r²SCAN+U gives MoP2O8 [C2] a density of 3.42 g/cm³ and a ΔE vs. competing phases of 11 meV atom⁻¹.
DFT (PBE) gives B2 TiCo a density of 6.67 g/cm³, a ΔE vs. competing phases of -62 meV atom⁻¹, an E_coh per atom of 5.55 eV atom⁻¹ and a DOS(E_F) of 0.82 per eV per atom.
DFT (r2SCAN) predicts that Li8Sb2O9 [P-1] has a density of 3.89 g/cm³, a ΔE vs. competing phases of 14 meV atom⁻¹ and an E_coh per atom of 4.29 eV atom⁻¹.
r²SCAN+rVV10 predicts that Re3SiAs6 [I4/mmm] has a density of 10.44 g/cm³, a ΔE vs. competing phases of 15 meV atom⁻¹ and an E_coh per atom of 4.86 eV atom⁻¹.
DFT (r2SCAN) gives MnNi2Zn2 [P2/m] a density of 8.19 g/cm³, a ΔE vs. competing phases of 45 meV atom⁻¹, an E_coh per atom of 3.30 eV atom⁻¹ and a DOS(E_F) of 0.39 per eV per atom.
DFT (r2SCAN) gives VPS3 [C2/m] a density of 2.92 g/cm³, a ΔE vs. competing phases of -43 meV atom⁻¹ and an E_coh per atom of 4.17 eV atom⁻¹.
DFT (PBE) gives UIr2Zn3 [P6/mmm] a density of 13.55 g/cm³, a ΔE vs. competing phases of 82 meV atom⁻¹, an E_coh per atom of 4.31 eV atom⁻¹ and a DOS(E_F) of 1.20 per eV per atom.
DFT (r2SCAN) predicts that BiMn7O12 [Im-3] has a density of 6.33 g/cm³, an E_coh per atom of 4.91 eV atom⁻¹ and a DOS(E_F) of 0.16 per eV per atom.